DFT results

Formula	Case	Functional	Remark	Result
Sn at the Σ3 (111)[1-10] symmetric tilt grain boundary of bcc Mo	solute coverage of one atom per 0.69 nm²	RPBE	only its sign in r2SCAN was checked against measurements	Rice-Wang change in the work of separation per solute atom (negative if embrittling) (solute left where the cleavage finds it) -1.35 eV
Bi solute atom in the Σ9 (221)/[1-10] symmetric tilt GB of face-centred cubic Cu	solute coverage of one atom per 0.77 nm²	r2SCAN	only its sign was checked against measurements	Rice-Wang change in the work of separation per solute atom (negative if embrittling) (solute left where the cleavage finds it) -2.09 eV; change in the work of separation per area (solute left where the cleavage finds it) -0.44 J/m²